DFT results

[r²SCAN] Pb8Ti15TcO39N (Cm): electronic permittivity by r2SCAN = 5.00
[r²SCAN] Ti2BN (I41/amd): density = 4.96 g/cm³, energy above competing phases = 30 meV/atom, cohesive energy = 6.52 eV/atom, states at Fermi level = 0.48 per eV per atom
[r²SCAN] CdAl4P4Se (R3m), neutral missing selenium atom, Se-rich conditions: formation energy = 2.21 eV
[rev-vdW-DF2] Bi2TeS2 (Pnma): density = 7.15 g/cm³, energy above competing phases = 43 meV/atom
[r²SCAN] Ni8GaAl (Amm2): volume = 10.9 Å³/atom
[r²SCAN] CaYNiGa3 (P-4m2): formation energy = -0.64 eV/atom
[r2SCAN+rVV10] LiAl5Sb5I (R3m): shear modulus = 25 GPa, Young's modulus = 64 GPa
[r²SCAN] Zr6Ni7Sn6 (C222): volume = 18.3 Å³/atom
[HSE06] NiPt2P6 (Pbca): calculated least direct gap = 0.85 eV, calculated band gap with spin-orbit coupling = 0.39 eV
[r2SCAN+rVV10] V2Mo2O11 (P21/m): volume = 12.2 Å³/atom
[r2SCANh] Lu12AuTa3O28 (P2): calculated band gap with spin-orbit coupling = 2.48 eV, density = 9.82 g/cm³, energy above competing phases = 29 meV/atom
[HSE06] KBa5(BO3)3Te (I4/mcm): calculated least direct gap = 2.25 eV, density = 4.91 g/cm³
[r2SCAN+rVV10] (C6H10N2)Br2 (P-1): formation energy = -0.25 eV/atom
[r2SCAN+U] Pb2ThO4 (R-3m): magnetic moment = 0.00 μB/atom
[r²SCAN] tetragonal γ-LiAlO2(100): adsorption energy of whole CH4 in r2SCAN = -0.20 eV
[r²SCAN] Ni3Si2 (Cmcm): shear modulus = 80 GPa, Young's modulus = 212 GPa [measured: Ni3Si2 (Cmc21): Young's modulus 166.77 GPa]